{"compound": "Ba2SrCu3As3", "space_group": "R32", "method": "DFT (PBEsol)", "longitudinal sound velocity vl (polycrystalline) [km s⁻¹]": 4.265, "polycrystalline transverse sound velocity [km s⁻¹]": 2.485, "elastic Debye temperature θD [K]": 287.0}
{"compound": "Au2Sn2Sb", "space_group": "Cmc2_1", "system": "Pb incorporated on the Sn sublattice (next to 3 Au and 1 Sb), site fraction 1/12", "method": "DFT-LDA", "mean density of states in a window of roughly ±0.4 eV centred on EF [states/eV per atom]": 0.406}
{"compound": "(11-20)-oriented Sc4GaC2Bi surface", "space_group": "P-6m2", "system": "film thickness 8.4 Å", "method": "HSE06 hybrid DFT", "calculated band gap [eV]": 0.00}
{"compound": "Si2C", "space_group": "I-4m2", "system": "neutral Si-site vacancy (next to 2 C), supercell size: 54 atoms", "method": "v2-sregTM", "mean density of states in a window of roughly ±0.4 eV centred on EF [states/eV per atom]": 0.117}
{"compound": "ordered MoS0.5Te1.5", "space_group": "Pmm2", "method": "CAM-B3LYP", "calculated widest band gap in the vicinity of the Fermi level [eV]": 3.132, "calculated HOMO-LUMO energy gap ΔEHL [eV]": 3.132}
{"compound": "2H-AgAlO2", "system": "P incorporated on the O sublattice, site fraction 1/16", "method": "r2SCAN meta-GGA", "substitution energy [eV]": 6.60}
{"compound": "Mg2PdBi", "space_group": "P4/mmm", "system": "Zn incorporated on the Mg sublattice, site fraction 1/16", "method": "HSE06 hybrid DFT", "mean density of states in a window of roughly ±0.4 eV centred on EF [states/eV per atom]": 0.304}
{"compound": "Y8C4Bi", "space_group": "C2/m", "system": "neutral C-site vacancy (site 1 of 2), supercell size: 26 atoms", "method": "DFT (PBEsol)", "mean density of states in a window of roughly ±0.4 eV centred on EF [states/eV per atom]": 0.807}
{"compound": "SrAu2In", "space_group": "R-3m", "system": "Sn substituting for In, 1 in 8", "method": "WC", "remark": "doubtful: it includes the strain energy of another functional's geometry", "substitution energy [eV]": 0.04}
{"compound": "Ag2TeI4", "space_group": "I4/m", "system": "(101) surface, 11.0 Å film", "method": "SCAN+rVV10", "ionisation energy [eV]": 5.70}
{"compound": "YSc4In3N8", "space_group": "Pm", "system": "neutral Y-on-In antisite defect (site 2 of 3), supercell size: 32 atoms", "method": "ωB97X", "calculated widest band gap in the vicinity of the Fermi level [eV]": 6.817, "calculated HOMO-LUMO energy gap ΔEHL [eV]": 6.817}
{"compound": "(010)-oriented Mg2CdHgSe4 surface", "space_group": "Cm", "system": "film thickness 4.3 Å", "method": "r2SCAN meta-GGA", "CBM depth below vacuum [eV]": 3.66}